Q: What does r2SCAN give for an O atom (bonded to 2 In, 1 Ga and 1 Zn; 3.33 Å from the defect) at interstitial H (charge +1; as a hydroxyl; nearest metals Ga at 2.5 Å, Zn at 2.5 Å, Zn at 2.7 Å, Ga at 2.8 Å and Ga at 3.0 Å) in InGaZnO4 in the amorphous state (remark: such values missed their lab check; a learned potential made the glass; includes a lasting rearrangement of the glass)?
A: The ¹⁷O QCC (C_Q) is -2.95 MHz and the quadrupolar asymmetry parameter η_Q is 0.85.